scalar-relativistic PBE0 run on two-atom system of uncharged S and Hf in free space, lowest state found, classical two-body scattering using the repulsive portion of V(R), COM collision energy (remark: not checked against measurements) finished: momentum-transfer cross section at 100 eV = 4.04 Å², momentum-transfer cross section at 300 eV = 2.49 Å², momentum-transfer cross section at 1000 eV = 1.30 Å², momentum-transfer cross section at 3000 eV = 0.672 Å²
r2SCAN+rVV10 run on OH-terminated amorphous Al2O3 (7.2 OH nm⁻²), reaction O-H* + MoO2Cl2 → O-MoO2Cl* + HCl at a full inhibitor layer of benzotriazole (bound by benzotriazole + OH* → C6H4N3* + H2O; 3.6 per nm²), less one molecule per cell,, lateral cell area: 1.11 nm² (remark: one patch of a glass that a learned potential made; the slab has a lower form) finished: qB(reacting O, TS) from Bader charge analysis = -1.35 e, qB(reacting H, TS) from Bader charge analysis = 0.55 e, qB(reacting Mo, TS) from Bader charge analysis = 2.57 e, qB(reacting Cl, TS) from Bader charge analysis = -0.66 e
ωB97M-V//ωB97X-D3(BJ) run on gas-phase dissociative ionization e⁻ + Pd(allyl)(OH) → Pd(allyl)⁺ + OH + 2 e⁻ (remark: not checked against measurements) finished: thermochemical threshold at 0 K = 9.56 eV
r²SCAN run on interstitial H in amorphous InGaZnO4, 168-atom sample no. 7 (remark: a learned potential made the glass; not checked against measurements; the RPA puts such levels lower in energy) finished: +1/-1 charge-state transition level measured downward from the CBM (each charge at its preferred site, non-hydride configurations excluded at -1) = -1.04 eV
r²SCAN run on diamond cubic Si [Fd-3m], Au on Si's site next to interstitial O, charge 0, Cs symmetry, local vibrational mode: the 2nd highest of 2, mostly of atoms other than the defect's O finished: ν_harm = 603 cm-1, harmonic wavenumber for a supercell of 64 lattice sites with single-k-point sampling = 599 cm-1, harmonic frequency ω with the defect oxygen atom labeled as ¹⁸O instead of ¹⁶O = 602 cm-1
r2SCAN-D4//ωB97X-D3(BJ) run on dissociative electron capture by gaseous YOF to give YO + F⁻ (remark: not checked against measurements) finished: thermochemical threshold at 0 K = 2.68 eV
transition-state theory on rev-vdW-DF2//r2SCAN+rVV10 (no better than guessing on published processes) run on TiN(100) (bare) versus OH-terminated a-SiO2 at 4.1 per nm², initial uptake of (1-ethyl-1,4-cyclohexadiene)(ethylbenzene)ruthenium after the inhibitor acetic acid (100 Pa; a layer with a one-molecule gap in each cell wherever it stays), precursor gas at 10 Pa (remark: this method missed its lab check on sticking probabilities; first steps on ideal surfaces, not a film's selectivity; one patch of a glass that a learned potential made; the limits are for a further step that takes 1 s or no time; the reference surface relaxed to a lower form; the slab has a lower form; this approach missed its lab check on selectivity; uptake on SiO2 is rough; uptake on TiN(100) is rough) finished: lower limit of lg(r_TiN(100)/r_SiO2) at 150 °C = -17.6, log10(r_TiN(100)/r_SiO2) upper bound (150 °C) = -11.4
ωB97M-V/SMD//B3LYP-D4 with 12 explicit outer waters run on aqueous-phase conversion of [Zn(C2H7O7P2)(H2O)4]⁺ to [Zn(C2H6O7P2)(H2O)4] with release of H⁺, ligand, in any protonation state: 1-hydroxyethane-1,1-diphosphonate (remark: this method missed its lab check; the method's mean absolute error on like measurements is 1.6 log units) finished: ionisation constant pKa at 25 °C = 2.3, standard reaction free energy ΔG° at 25 °C = 13.4 kJ mol⁻¹
r2SCAN-D4/SMD//B3LYP-D4 run on aqueous cleavage of the Si-N bond of SiF3-NHSiH3 (a cluster model of silicon nitride) by NH2OH (by its O), 3 additional explicit H₂O, etchant at 1 mol L⁻¹, alternative pathway (associative) rather than the lowest found (remark: this method missed its lab check; rough, as a constrained structure stands in for a saddle; ωB97M-V's Si-N barriers are far below those from measured etch rates) finished: activation free energy at 25 °C (largest rise from the reactants or any earlier minimum) = 37.0 kJ mol⁻¹
RPBE-D3//r2SCAN+rVV10 run on AlMe2Cl adsorbed on AlN(0001), with three F for every four top Al atoms, 1.00 intact molecules per nm² (remark: not checked against measurements; the slab has an unscreened polarization field; at best metastable, as a reacted form is lower in r2SCAN+rVV10; a bond of the surface opens) finished: adsorption energy referenced to half a gas-phase [AlMe2Cl]2 molecule = -2.23 eV
CCSD(T)//ωB97X-D3(BJ) run on gas-phase dissociative ionization e⁻ + InMe2(NH3) → InMe2 + NH3⁺ + 2 e⁻ (remark: not checked against measurements) finished: thermochemical threshold at 0 K = 10.65 eV
ωB97M-V/SMD//B3LYP-D4 run on Ge–H oxidation in GeH2(SiH3)–H (SiGe cluster model) by H2O2(aq), one-step oxidation, [etchant] = 1 M, 3 extra explicit H2O (remark: this method missed its lab check) finished: Gibbs energy change ΔG for forming the prereaction complex from the separated reactants at 25 °C = 28.3 kJ mol⁻¹, ΔGPC relative to isolated reactants (T = 25 °C) = -334.9 kJ mol⁻¹
r2SCAN+rVV10 run on OSG network (SiCOH) of composition Si32C16O48H32 whose bridging units are 25% CH2, reaction Si-O + HCl → Si-Cl + H-O of one molecule with one Si-O bond, single site chosen for a low-energy transition state: bond length 1.63 Å, Si under attack with 2 O and 2 C neighbors, departing O with 2 Si neighbors and a bond angle of 134° (remark: the glass is a bond-switching model) finished: zero-point contribution to the precursor-state energy (referenced to the gas-phase molecule and pristine glass) = 0.05 eV
ωB97M-V//ωB97X-D3(BJ) run on gas-phase dissociation SiPhF2⁺ → SiPhF + F⁺ (remark: not checked against measurements) finished: dissociation energy at 0 K = 15.35 eV
HSE06 ΔSCF on r2SCAN+rVV10 geometries run on pristine anatase TiO2(101), Cl atom (in ClMoO2; bonded to Mo, and to Ti of the surface) of the adsorbed product of the step MoO2Cl2 → MoO2Cl* + Cl*, at a coverage of 0.86/nm² (remark: its lab check passed, but had no case like this; the product may have lower forms) finished: Cl 2p3/2 XPS peak position on a binding-energy scale zeroed at the adsorbate-free surface's vacuum level and calibrated with one measured line = 205.26 eV
a collision-limit estimate on r2SCAN-D4//PBE0-D3(BJ) run on gas-phase reaction CrO2(NEt2)2 → CrO2(NEt2) + NEt2 (remark: not checked against measurements) finished: upper limit of log10 k∞ (k∞ in s⁻¹) at 200 °C = -6.3, upper limit of log10 k∞ (k∞ in s⁻¹) at 300 °C = -1.5, upper limit of log10 k∞ (k∞ in s⁻¹) at 400 °C = 1.8